TlNbOBr4 (space group C2), at 1 GPa by r2SCAN+rVV10 → lowest q = 0 optical phonon frequency ν_opt (minus sign if imaginary) 32.49 cm-1
trigonal GaAl3N3Bi (space group P3m1, No. 156) by DFT-LDA → lowest q = 0 optical phonon frequency ν_opt (minus sign if imaginary) 28.29 cm-1